compound	symmetry	case	lab value	functional	result
NbWAs₂P₂	Cm, No. 8	+3% uniaxial strain along [001]	-	r2SCAN meta-GGA	longest Nb bond length in the first coordination shell 3.282 Å; average Poisson strain -0.938 %
TiCo	Pm3̄m, No. 221	-0.75% biaxial strain in the (001) plane	-	r2SCAN meta-GGA	lowest optical phonon frequency at Γ (imaginary shown as negative) 247.4 1/cm
Hf₂ZrTiO₈	P2, No. 3	+0.8% uniaxial strain along [001]	-	r2SCAN meta-GGA	computed electronic band gap 3.48 eV
NiFe	Fmmm, No. 69	-	NiFe (tetrataenite, P4/mmm): density = 8.275 g/cm³ (calculated from cell)	GGA-PBEsol	length of lattice vector a 4.917 Å; b-axis length 7.036 Å; c 9.992 Å; theoretical density 8.803 g/cm³; average nearest-neighbor distance ⟨d_NN⟩ 2.448 Å; shortest Fe–X distance (X in the first shell) 2.443 Å
Tl₂ZnHfS₄	C2/m, No. 12	-	-	DFT-LDA	directionally averaged hole effective mass (harmonic mean) 0.562 m_0
MgMn₆Ga₃As₃	P6̄m2, No. 187	+2.4% biaxial strain in the (0001) plane	-	GGA-PBE	lattice strain Δd/d_0 of the (0001) planes -0.968 %
In2GaAlO6	R3	+1.6% biaxial strain in the (0001) plane	-	HSE06@PBE	computed electronic band gap 3.31 eV
Mg6ZnO7	C2/m	+1% biaxial strain in the (100) plane	-	rigid-ion Morse (force field)	strain energy per atom 2.029 meV/atom; half-trace of the in-plane stress tensor (compression negative) 3.367 GPa
cubic NaTaO3	Pm-3m	at 8 GPa	NaTaO3 (Pnma) at ambient pressure: density = 7.127 g/cm³ (single crystal); NaTaO3 (perovskite, Pm-3m) at ambient pressure: a = 3.881 Å	DFT-LDA	length of lattice vector a 3.881 Å; theoretical density 7.158 g/cm³; average nearest-neighbor distance ⟨d_NN⟩ 2.101 Å; shortest Ta–X distance (X in the first shell) 1.940 Å; longest Ta bond length in the first coordination shell 1.940 Å; ΔV/V_0 -3.324 %
InGaN₂	Cm, No. 8	+3% uniaxial strain along [001]	-	GFN1-xTB (tight binding)	strain energy per atom 5.711 meV/atom; uniaxial stress (tension positive) 4.093 GPa
LaYAl₂O₆	R32, No. 155	-2.4% biaxial strain in the (0001) plane	-	r2SCAN meta-GGA	computed electronic band gap 5.05 eV
MoReS₂Se₂	P3m1, No. 156	-	-	PBE+D3(BJ)	mean atomic volume 18.2 Å³ per atom